Simulation summary

## Cu₃Sn [R3̄m]
r²SCAN results
elastic stiffness C11: 185 GPa
elastic stiffness C12: 87.0 GPa
elastic stiffness C13: 81.9 GPa
elastic stiffness C33: 183 GPa
elastic stiffness C44: 27.9 GPa
elastic stiffness C14: 13.5 GPa

## LaAu₃Sc₄O₁₂ [Im3̄]
r²SCAN results
elastic stiffness C11: 313 GPa
elastic stiffness C12: 126 GPa
elastic stiffness C44: 89.6 GPa

## LaAuTe [P4/nmm]
r2SCAN+rVV10 results
elastic stiffness C11: 83.4 GPa
elastic stiffness C12: 55.7 GPa
elastic stiffness C13: 52.1 GPa
elastic stiffness C33: 91.2 GPa
elastic stiffness C44: 1.9 GPa
elastic stiffness C66: 41.9 GPa

## ordered Hg₀.₂₅Zn₀.₇₅O [Pmn2₁]
r²SCAN results
elastic stiffness C44: 26.2 GPa
elastic stiffness C55: 26.2 GPa
elastic stiffness C66: 25.5 GPa

## CaLaPdSi₂ [C2/m]
r²SCAN results
elastic stiffness C11: 101 GPa
elastic stiffness C12: 56.6 GPa
elastic stiffness C13: 48.4 GPa
elastic stiffness C22: 126 GPa
elastic stiffness C23: 60.2 GPa
elastic stiffness C33: 128 GPa

## Sc₂GaAs [Cmcm]
r²SCAN results
elastic stiffness C44: 45.2 GPa
elastic stiffness C55: 84.6 GPa
elastic stiffness C66: 43.0 GPa

## LaPd₄As₂ [P4₂/mnm]
r²SCAN results
elastic stiffness C11: 176 GPa
elastic stiffness C12: 114 GPa
elastic stiffness C13: 113 GPa
elastic stiffness C33: 192 GPa
elastic stiffness C44: 52.8 GPa
elastic stiffness C66: 50.8 GPa

## La₂ScPd₃Ga₄ [P4̄m2]
r²SCAN results
elastic stiffness C11: 113 GPa
elastic stiffness C12: 82.3 GPa
elastic stiffness C13: 84.5 GPa
elastic stiffness C33: 119 GPa
elastic stiffness C44: 39.8 GPa
elastic stiffness C66: 20.2 GPa

## La₄Ir₂Ag [R3̄m]
r2SCAN+rVV10 results
elastic stiffness C11: 77.5 GPa
elastic stiffness C12: 30.6 GPa
elastic stiffness C13: 23.7 GPa
elastic stiffness C33: 32.7 GPa
elastic stiffness C44: 13.0 GPa
elastic stiffness C14: 6.9 GPa

## LaHfF₇ [P2₁]
r²SCAN results
elastic stiffness C46: 1.9 GPa

## YNiRhGe₂ [P4/nmm]
r²SCAN results
elastic stiffness C11: 239 GPa
elastic stiffness C12: 88.3 GPa
elastic stiffness C13: 106 GPa
elastic stiffness C33: 223 GPa
elastic stiffness C44: 76.0 GPa
elastic stiffness C66: 73.6 GPa

## RbErO₂ [R3̄m]
r²SCAN results
elastic stiffness C11: 208 GPa
elastic stiffness C12: 56.5 GPa
elastic stiffness C13: 37.3 GPa
elastic stiffness C33: 168 GPa
elastic stiffness C44: 36.0 GPa
elastic stiffness C14: 7.2 GPa